{"compound": "TiMnPdCd", "space_group": "Pmmm, No. 47", "system": "+1.5% (010) biaxial strain", "method": "PET-OMat-S (machine-learned potential)", "remark": "doubtful: it relaxed to a cell whose proportions differ from the given one's by over 8%", "strain energy Es [meV per atom]": 3.523, "half-trace of the in-plane stress tensor (compression negative) [GPa]": 2.284}
{"compound": "Ru3Pt2NiAl2", "space_group": "P4/mmm, No. 123", "method": "r2SCAN meta-GGA", "volume [Å3/atom]": 13.5}